First-principles data

- Ti$_{2}$WCo$_{3}$Ge$_{3}$ (Amm2, No. 38): PET-OMat-S (machine-learned potential) incompressibility 186 GPa
- LuSeH (P$\bar{6}$m2, No. 187): DFT-r2SCAN incompressibility 91 GPa
- Ni6AgBi (P4/mmm): DFT-r2SCAN incompressibility 161 GPa
- Cr$_{4}$AgZnS$_{8}$ (F$\bar{4}$3m, No. 216): PET-OMat-S (machine-learned potential) incompressibility 82 GPa
- La$_{2}$CuPd$_{5}$Ni$_{4}$ (Cmmm, No. 65): MACE-MPA-0 (machine-learned potential) incompressibility 118 GPa
- MnCo$_{4}$Ni$_{8}$ (C2/m, No. 12): PET-OMat-S (machine-learned potential) incompressibility 171 GPa
- Tl$_{4}$C$_{2}$Se$_{5}$S (P1, No. 1): PET-OMat-S (machine-learned potential) (remark: doubtful: it relaxed to a cell whose proportions differ from the given one's by over 8%) incompressibility 6 GPa
- Cs2GeBr3Cl2I (Cm): DFT-PBEsol incompressibility 11 GPa
- Pd6Ag5Bi (Cmmm): PET-OMat-S (machine-learned potential) incompressibility 116 GPa
- SrCa$_{5}$Zn$_{4}$ (P4/mmm, No. 123): PET-OMat-S (machine-learned potential) incompressibility 24 GPa
- Ta4CoSi (P4/mcc): DFT-PBEsol incompressibility 228 GPa
- Ni2CuAl (I-4m2): SevenNet-l3i5 (machine-learned potential) incompressibility 188 GPa
- YGaN2 (P3m1): PET-OMAD-S (machine-learned potential) incompressibility 131 GPa
- CaMg$_{5}$ZnCu (Imm2, No. 44): DFT-r2SCAN incompressibility 39 GPa
- InGa2N2As (Imm2): PET-OMat-S (machine-learned potential) incompressibility 100 GPa
- ZrNb$_{2}$WN$_{4}$ (P3m1, No. 156): PET-OMAD-S (machine-learned potential) incompressibility 290 GPa
- Rb$_{2}$CaZn$_{2}$Se$_{4}$ (C2/m, No. 12): DFT-r2SCAN incompressibility 28 GPa
- IrNiCuAl (F$\bar{4}$3m, No. 216): PET-OMat-S (machine-learned potential) incompressibility 195 GPa
- SrLa$_{5}$Ag$_{6}$ (Cmmm, No. 65): DFT-PBEsol incompressibility 54 GPa
- Mg$_{3}$ZnIn (C2/m, No. 12): PET-OMat-S (machine-learned potential) incompressibility 40 GPa
- MnNiSn (P6$_{3}$/mmc, No. 194): DFT-PBEsol incompressibility 131 GPa
- CdHg$_{4}$S$_{5}$ (Cm, No. 8): DFT-PBEsol incompressibility 61 GPa
- Ta$_{3}$Ni$_{4}$ (I4/mmm, No. 139): MACE-MPA-0 (machine-learned potential) incompressibility 171 GPa
- Ba$_{2}$As$_{3}$P$_{3}$ (Cm, No. 8): PET-OMat-S (machine-learned potential) incompressibility 36 GPa